A neutral Te-on-Se antisite (site 2 of 2) in Cd3SSeTe [P3m1] (36 atoms/cell) was studied in DFT-PBE, where its avg. 1NN radial relaxation around the defect (+ outward, − inward) equals 0.131 angstrom and its displacement d_max of the most displaced host atom equals 0.149 angstrom.

An isolated sheet of Bi2TeSe2 [C2/m] (2 layers thick) was studied in PBE+D3(BJ), where its ionization energy equals 5.25 eV.